Computed values

When trigonal GeSi2 [P-3m1, trigonal] (+1.2% biaxial strain in the (0001) plane) is calculated with r2SCAN, the cell volume per atom is 21.4 Å3/atom. When a sheet of Sn2HfS6 (on the lattice of Sn2PtS6) is calculated with PBEsol, the E_vac − E_CBM is 5.53 eV. We ran PBEsol on tetragonal Rb3NiO2 [P42/mnm, tetragonal] (+1.5% uniaxial strain along [110]) and found that its cell volume per atom is 23.6 Å3/atom. When Pb5CdSe3Te3 [P3m1] (-4.5% biaxial strain in the (11-20) plane) is calculated with GFN1-xTB (tight binding), the energy relative to the unstrained structure is 47.02 meV per atom and the average in-plane stress (σ_xx + σ_yy)/2 (tensile > 0) is -6.471 GPa. We ran SCAN on rhombohedral Ge4SSeTe2 [R3m, rhombohedral] (R3m order with 30% unlike pairs) (remark: doubtful: it includes the strain energy of another functional's geometry) and found that its ΔE relative to the R3m ordered structure (20% unlike pairs) is -0.633 meV per atom. When monoclinic VB2F8 [C2/m, monoclinic] is calculated with OFR2, the net magnetic moment μ is 0.27 μB/atom. We ran DSH on tetragonal Sr5Bi2OS [P4/mmm, tetragonal] and found that its computed band gap is 1.52 eV. We ran PET-MAD-S 1.6 (machine-learned potential) on cubic potassium hexaboride [Pm-3m, cubic] and found that its longitudinal wave velocity of the polycrystalline aggregate is 10.02 km s⁻¹, its polycrystalline shear wave velocity is 6.276 km s⁻¹ and its θ_D^el is 934.4 K. We ran HSE06 on K4AuI2Cl [Imma] and found that its computed band gap is 3.73 eV. When orthorhombic Zr3Ga3Al2 [Pmmm, orthorhombic] (+0.75% biaxial strain in the (100) plane) is calculated with PBEsol, the DOS within ~0.2 eV of E_F is 0.498 states/eV per atom, the energy relative to the unstrained structure is 1.067 meV per atom and the average in-plane stress (σ_xx + σ_yy)/2 (tensile > 0) is 1.210 GPa. When hexagonal La2PtAs2 [P63/mmc, hexagonal] (-3% biaxial strain in the (0001) plane) is calculated with PET-OMAD-S (machine-learned potential), the energy relative to the unstrained structure is 19.95 meV per atom and the average in-plane stress (σ_xx + σ_yy)/2 (tensile > 0) is -4.190 GPa. We ran PET-OMAD-S (machine-learned potential) on tetragonal dialuminum trisulfide [I41md, tetragonal] and found that its cell volume per atom is 23.6 Å3/atom. We ran vdW-DF-cx on HgZn5S4Te2 [R3] and found that its orientationally averaged effective hole mass (harmonic average) is 0.306 m_0. We ran BEEF-vdW on cubic WGa12 [Im-3, cubic] (remark: doubtful: this method may have relaxed the cell to another structure than the given one) and found that its heat of formation is 0.02 eV atom⁻¹. We ran OFR2 on cubic LaPt4Ag [F-43m, cubic] and found that its DOS within ~0.2 eV of E_F is 0.716 states/eV per atom. We ran PBEsol on Co2PtPd [Pmmm] and found that its K_0 is 231 GPa.